The (101) surface of Ag2ZrF6 (space group P42/mnm) (ending in AgF over F) was studied in r²SCAN, where its computed gap at face equals 2.82 eV.

The (100) surface of orthorhombic Sr2Si (space group Pnma) (ending in Sr over Sr and 2 Si) was studied in r²SCAN, where its computed gap at face equals 0.49 eV.

Within r²SCAN, the (10-1) facet of m-HfO2 (O-terminated, with Hf beneath) is found to have a computed gap at face of 4.45 eV.

Within r²SCAN, the (130) facet of Y2SrO4 (space group #63) (SrO-terminated, with 2 O beneath) is found to have a computed gap at face of 3.30 eV.

Within r2SCAN+rVV10, the (010) facet of In4Te3 (space group #58) (Te-terminated, with In, In and Te beneath) is found to have a computed gap at face of 0.33 eV.

Within r2SCAN+rVV10, the (102) facet of Zn2TeSe (space group #122) (Zn-terminated, with Zn2Te2Se2 beneath) is found to have a computed gap at face of 1.77 eV.

Within r2SCAN+U, the (010) surface of Sr2VO(PO4)2 (space group Cc) (ending in 2 O over Sr and P) is found to have a computed gap at face of 1.25 eV.

Within r²SCAN, the (010) facet of GaYSr2S5 (space group #36) (S-terminated, with S beneath) is found to have a computed gap at face of 1.31 eV.

The (021) facet of Rh2BaSi9 (space group #15) (terminated by Ba (out of BaRh), with Si, Rh (out of BaRh) and Si beneath) was studied in r²SCAN, where its computed gap at face equals 0.00 eV.

The (31-1) surface of SrCaN2 (space group C2/m) (ending in Ca over Sr2N4) was studied in r²SCAN, where its computed gap at face equals 0.61 eV.

The (110) facet of βII-FeLi2SiO4 (Fe-terminated, with O beneath) was studied in r2SCAN+U, where its computed gap at face equals 2.98 eV.

Within r²SCAN, the (100) surface of YCuSe2 (space group C2/m) (ending in Cu over Se) is found to have a computed gap at face of 1.41 eV.

Within r2SCAN+rVV10, the (010) facet of patronite VS4 (S-terminated, with 2 S beneath) is found to have a computed gap at face of 1.37 eV.

The (011) facet of anorpiment (As2S3) (S-terminated, with S, As, As and S beneath) was studied in r2SCAN+rVV10, where its computed gap at face equals 2.03 eV.

Within r²SCAN, the (110) facet of zinc-blende BeS (space group #216) (BeS-terminated, with BeS beneath) is found to have a computed gap at face of 3.32 eV.

Within r²SCAN, the (01-12) facet of Cr2PbRb2O8 (space group #166) (O-terminated, with Rb beneath) is found to have a computed gap at face of 2.52 eV.

Within r²SCAN, the (100) facet of CrRb2O4 (space group #62) (Rb-terminated, with O beneath) is found to have a computed gap at face of 3.28 eV.

Within r2SCAN+rVV10, the (100) facet of PdSeO3 (space group #11) (Se-terminated, with 3 O beneath) is found to have a computed gap at face of 0.96 eV.

Within r²SCAN, the (112) facet of WCuBa2O6 (space group #139) (terminated by a half layer of O, with O and Ba2CuWO2 beneath) is found to have a computed gap at face of 0.52 eV.

Within r²SCAN, the (001) facet of MgB2S4O16 (space group #15) (O-terminated, with SO beneath) is found to have a computed gap at face of 6.00 eV.

Within r2SCAN+rVV10, the (100) facet of Sn2Zn2Sb3As (space group #5) (terminated by a half layer of Sb, with ZnSn beneath) is found to have a computed gap at face of 0.14 eV.

The (10-17) facet of W2ZnLa2Ba2O12 (space group #148) (O-terminated, with O, O and O beneath) was studied in r²SCAN, where its computed gap at face equals 3.22 eV.

Within r2SCAN+rVV10, the (130) facet of Ca3As4 (space group #43) (terminated by 2 As, with 3 Ca beneath) is found to have a computed gap at face of 0.37 eV.

The (102) surface of BeAl2SiN4 (space group I-42m) (ending in BeAl2SiN4 over BeAl2SiN4) was studied in r²SCAN, where its computed gap at face equals 2.55 eV.